formula, space group, case, functional, remark, result
Cd₂Zn₂S₃Te(112̄0) surface, #160, 10.1 Å thick layer, Stillinger-Weber (force field), -, surface formation energy 0.75 J m⁻²
Mg₃Y₃Ir₂Al, #157, "Ir-site Co (Co_Ir), substituted fraction x = 1/6", r²SCAN+rVV10, -, density of electronic states g(E) within roughly 0.4 eV on either side of the Fermi level 0.613 states/eV per atom
spinel tricobalt tetroxide, -, "neutral native O interstitial (Oᵢ), supercell of 28 atoms", HSE06, -, calculated largest energy gap near the Fermi level 3.001 eV; calculated energy of the lowest unoccupied state relative to the highest occupied state 3.001 eV; total spin magnetic moment of the cell 0.000 μB; maximum spin magnetic moment on a single atom 2.531 μB
Hf₂Fe₁₂P₇, #174, -, PBEsol, -, lattice parameter a 8.731 angstrom; lattice parameter c 3.537 angstrom
RuZn₃, -, "film, in (100) orientation,, approximately 7 Å thick, with Ag on the outermost Zn sites", HSE06, -, density of electronic states g(E) within roughly 0.2 eV on either side of the Fermi level 0.270 states/eV per atom; spin polarization near EF 20.30 %; maximum spin magnetic moment on a single atom 1.378 μB
Fe3GaSn2, P6/mmm, "neutral Ga-on-Sn antisite, 36-atom cell, from the pure elements", PBEsol, -, formation energy E_f -0.12 eV
RbMgCrF₆, #149, -, r²SCAN+rVV10, -, maximum spin magnetic moment on a single atom 2.554 μB
Ti₄FeRh(110) surface, #123, 8.5 Å thick layer, HSE12+SOC, -, work function φ 4.30 eV
LuHOSe(010) surface, #11, 7.8 Å thick layer, PBEsol, -, surface formation energy 0.69 J m⁻²
Hf₂WIrO₈, #65, "neutral vacancy on the O sublattice (V_O) (next to 2 Hf and 1 Ir), supercell size: 24 atoms, reference: pure elements", PBEsol, doubtful, formation energy E_f 4.45 eV
Ba2SbSnP, P21/m, "(010) surface, 4.6 Å film", LDA, -, EA 3.52 eV
AgTl₂VCl₆, -, "film, in (101̄0) orientation,, roughly 12 angstroms thick, using the ordered phase's crystallographic axes, outermost chlorine atoms replaced by bromine", HSE06, doubtful, calculated energy gap 2.38 eV
magnesium orthosilicate (Mg₂SiO₄), #164, "Mg-site Bi (Bi_Mg) (site 2 of 2), substituted fraction x = 1/12", PBEsol, -, substitution energy E_sub 7.46 eV
Hf₄AuZnN₂(112̄0) surface, #187, 6.4 Å thick layer, HSE06, -, calculated energy gap 0.00 eV
CoPt₂Ni, -, "film, in (100) orientation,, ~9 Å thick ({110} of the parent tetragonal lattice), outermost Pt replaced by Ru", HISS, -, density of electronic states g(E) within roughly 0.2 eV on either side of the Fermi level 0.251 states/eV per atom; spin polarization near EF -32.60 %; maximum spin magnetic moment on a single atom 2.459 μB
NbWSnS₆, #8, "2D sheet, 1L", r²SCAN+D3(BJ), -, mean nearest-neighbour (NN) spacing 2.460 angstrom; geometric thickness (center to center of the outermost atoms) 3.190 angstrom; lattice parameter a 3.357 angstrom; lattice constant b 17.68 angstrom